First-principles data

Ca2IN (space group P63/mmc, no. 194), +1% biaxial strain in the (10-10) plane by CHGNet 0.3.0 (machine-learned potential) → energy relative to the unstrained cell 1.120 meV/atom, mean in-plane stress, positive in tension 0.790 GPa
ordered In0.5Ga0.5P0.5Sb0.5 (space group Pmm2, no. 25), +3% biaxial strain in the (100) plane by WC → energy relative to the unstrained cell 17.70 meV/atom, mean in-plane stress, positive in tension 3.186 GPa
Ca2Al2Se5 (space group P-3m1), +1.5% biaxial strain in the (0001) plane by r2SCAN+D3(BJ) → energy relative to the unstrained cell 3.618 meV/atom, mean in-plane stress, positive in tension 1.472 GPa
Ga5InP5Sb (space group P3m1, no. 156), +2.4% biaxial strain in the (0001) plane, other dimensions held by r2SCAN+SOC → energy relative to the unstrained cell 14.24 meV/atom, mean in-plane stress, positive in tension 3.993 GPa
CaGa3LiRu (space group R3m, no. 160), +1.5% biaxial strain in the (0001) plane by r2SCAN (remark: doubtful: two programs disagree under PBEsol) → energy relative to the unstrained cell 3.502 meV/atom
Ba2H2Se (space group I4/mmm, no. 139), +0.5% biaxial strain in the (100) plane by r2SCAN+D3(BJ) → energy relative to the unstrained cell 0.321 meV/atom, mean in-plane stress, positive in tension 0.427 GPa
AlB3Ga2N2P4 (space group Cm, no. 8), +1.5% biaxial strain in the (001) plane, other dimensions held by r2SCAN → energy relative to the unstrained cell 6.268 meV/atom, mean in-plane stress, positive in tension 4.924 GPa
Co4Rh (space group I4/m, no. 87), +2% biaxial strain in the (001) plane by SevenNet-l3i5 (machine-learned potential) → energy relative to the unstrained cell 2.996 meV/atom, mean in-plane stress, positive in tension 1.875 GPa
wurtzite ZnS (space group P63mc), +2.25% shear strain between [0001] and [1-100] by PET-OMat-S (machine-learned potential) → energy relative to the unstrained cell 0.956 meV/atom, shear stress 0.678 GPa
AlAs2B (space group P-4m2, no. 115), +1.5% biaxial strain in the (001) plane, other dimensions held by r2SCAN+D3(BJ) → energy relative to the unstrained cell 5.451 meV/atom, mean in-plane stress, positive in tension 3.203 GPa
H4PbNCl3 (space group R3), +3.38% shear strain between [1-100] and [0001] by r2SCAN+SOC → energy relative to the unstrained cell 0.707 meV/atom, shear stress 0.338 GPa
Ag3SbO4 (space group P-43n), -1% uniaxial strain along [110] by PET-OMat-S (machine-learned potential) → energy relative to the unstrained cell 0.015 meV/atom, uniaxial stress, positive in tension -0.331 GPa
CGe (space group P-6m2, no. 187), -1% biaxial strain in the (0001) plane by GFN1-xTB (tight binding) → energy relative to the unstrained cell 2.988 meV/atom, mean in-plane stress, positive in tension -3.854 GPa
ordered GeSe0.5Te0.5 (space group R3m, no. 160), +3% biaxial strain in the (0001) plane by rev-vdW-DF2 → energy relative to the unstrained cell 11.55 meV/atom, mean in-plane stress, positive in tension 2.258 GPa
PtTa (space group Cmcm, no. 63), +3% biaxial strain in the (010) plane by EAM (force field) → energy relative to the unstrained cell 23.33 meV/atom, mean in-plane stress, positive in tension 6.985 GPa
chalcopyrite MgN2Si (space group I-42d, no. 122), +3% biaxial strain in the (001) plane, other dimensions held by PBEsol → energy relative to the unstrained cell 22.42 meV/atom, mean in-plane stress, positive in tension 10.69 GPa
Cu2SiS3 (space group Cmc21), +1.5% biaxial strain in the (010) plane by PET-OMat-S (machine-learned potential) → energy relative to the unstrained cell 3.471 meV/atom, mean in-plane stress, positive in tension 2.059 GPa
AgTi (space group Pmma, no. 51), +2.4% biaxial strain in the (010) plane by HSE03 (remark: doubtful) → energy relative to the unstrained cell 11.18 meV/atom
Cu2CdSiSSe3 (space group Cm), +1.6% uniaxial strain along [100] by LDA → energy relative to the unstrained cell 1.316 meV/atom, uniaxial stress, positive in tension 1.278 GPa
ordered GaTe0.25S0.75 (space group P3m1, no. 156), -1.5% biaxial strain in the (0001) plane by r2SCAN+D3(BJ) → energy relative to the unstrained cell 4.504 meV/atom, mean in-plane stress, positive in tension -2.091 GPa
Ga3Se2Te (space group Cm, no. 8), +1% biaxial strain in the (001) plane by r2SCAN+D3(BJ) → energy relative to the unstrained cell 1.048 meV/atom, mean in-plane stress, positive in tension 0.621 GPa
AlBGa2N4 (space group P-42m, no. 111), +1.5% biaxial strain in the (001) plane, other dimensions held by r2SCAN → energy relative to the unstrained cell 6.702 meV/atom, mean in-plane stress, positive in tension 7.603 GPa
FH4N-III, +4.5% shear strain between [110] and [001] by SevenNet-0 (machine-learned potential) → energy relative to the unstrained cell 0.007 meV/atom, shear stress 0.044 GPa
BaFGeSc (space group P4/nmm, no. 129), +2% biaxial strain in the (110) plane by WC → energy relative to the unstrained cell 4.567 meV/atom, mean in-plane stress, positive in tension 1.545 GPa
Cs2CaCl2I2 (space group I4/mmm), +1.5% uniaxial strain along [100] by r2SCAN+D3(BJ)-ATM+SOC → energy relative to the unstrained cell 0.966 meV/atom, uniaxial stress, positive in tension 0.498 GPa
H6RuSr2 (space group Fm-3m, no. 225), +2% biaxial strain in the (001) plane by r2SCAN → energy relative to the unstrained cell 3.610 meV/atom, mean in-plane stress, positive in tension 2.311 GPa
ordered Ga0.25Al0.75P0.5Sb0.5 (space group P-4m2, no. 115), +1% uniaxial strain along [001] by MS-B86bl → energy relative to the unstrained cell -0.333 meV/atom, uniaxial stress, positive in tension 0.698 GPa
chalcopyrite CdSb2Sn, -1.2% biaxial strain in the (100) plane by r2SCAN+rVV10 → energy relative to the unstrained cell 1.791 meV/atom, mean in-plane stress, positive in tension -0.704 GPa
ordered Sc0.25Ga0.25Al0.5N (space group P-42m, no. 111), -1.5% uniaxial strain along [001] by WC → energy relative to the unstrained cell 1.056 meV/atom, uniaxial stress, positive in tension -1.733 GPa
2H-CSi, -0.75% biaxial strain in the (11-20) plane by r2SCAN → energy relative to the unstrained cell 2.179 meV/atom, mean in-plane stress, positive in tension -4.453 GPa
Bi4CdGa4Te (space group R3m, no. 160), +3% biaxial strain in the (11-20) plane by PBEsol → energy relative to the unstrained cell 12.66 meV/atom, mean in-plane stress, positive in tension 1.996 GPa
beta1-AlCu3, +1% uniaxial strain along [001] by LDA (remark: doubtful: the k-mesh, or the interpolation on it, may be too coarse) → energy relative to the unstrained cell 0.320 meV/atom, uniaxial stress, positive in tension 0.438 GPa